Simulation summary

Ti3Al5 in Pmmm by DFT-PBE -> DOS within ~0.4 eV of EF 0.596 states/eV per atom
Ga3PAs2 in Imm2 by PET-OMat-S (machine-learned potential) -> V/N 22.8 A^3/atom
Mg2CdZn3O6 in P31m, (10-10) surface, 9.9 Å film by DFT-PBEsol -> valence band maximum below the vacuum level 5.78 eV
MgIn2HfO6 in P-3m1, (11-20) surface, t_film = 5.2 Å by DFT-r2SCAN -> surface energy 1.10 J/m^2
LiNbO3-type ZnGeO3 in R3c, (11-20) surface, t_film = 5.1 Å by DFT-PBE -> average nearest-neighbour interatomic distance 1.865 angstrom, geometric slab thickness excluding atomic radii 4.393 angstrom, shortest interatomic distance 1.761 angstrom
Y2ScAlO6 in R3, neutral scandium-on-yttrium antisite (Sc_Y) (site 2 of 2), 40-atom simulation cell, with respect to the elemental phases by r2SCAN+rVV10 -> E_form 0.56 eV
Hf2ZrS4Te2 in C2/m, 2D sheet, 2-layer by r2SCAN+D3(BJ) -> computed direct band gap 1.208 eV
NiS in P-3m1 by DFT-PBEsol -> DOS within ~0.4 eV of EF 0.747 states/eV per atom
Ga2PAs in Cm, neutral interstitial hydrogen atom (H_i), -0.75% biaxial strain in the (11-20) plane (cubic {110}), 36-atom supercell, referenced to the pure elements by MACE-MPA-0 (machine-learned potential) -> E_form 1.13 eV
VSnS4 in P2/m by DFT (LDA) -> DOS within ~0.2 eV of EF 0.489 states/eV per atom, spin polarisation near the Fermi level 32.26 %, maximum site-projected spin moment 0.569 μB
SnGe3Si2N8 in Pm, neutral nitrogen monovacancy (V_N) (site 4 of 8), 28-atom simulation cell, with respect to the elemental phases by DFT-PBE (remark: doubtful: it includes the strain energy of another functional's geometry) -> E_form 1.03 eV
galena (PbS) in Fm-3m, (001) surface, 14.8 Å film by DFT-PBEsol -> EA 3.64 eV [expt.: PbS (Fm-3m): electron affinity = 4.6 eV (300 K)]
BaCuRuAs2 in I-4m2, (100) surface, t_film = 4.1 Å by r2SCAN+rVV10 -> WF 4.31 eV
InGaAlP3 in P3m1, substitutional silicon impurity at the phosphorus site (Si_P) (next to 1 Ga and 3 In), substituted fraction x = 1/12 by vdW-DF-C09 (remark: doubtful: the moment doesn't fit the electron count, so bands are partly filled on this k-mesh) -> computed maximum bandgap in the neighbourhood of the Fermi energy 0.451 eV, computed gap between the highest occupied and lowest unoccupied levels 0.000 eV
L12 AuCu3 in Pm-3m by DFT (LDA) (remark: doubtful) -> Fermi velocity averaged over the Fermi surface 8.708 10⁵ m/s
YLuO3 in P3m1, (11-20) surface, t_film = 7.2 Å by DFT-PBEsol -> computed direct band gap 2.963 eV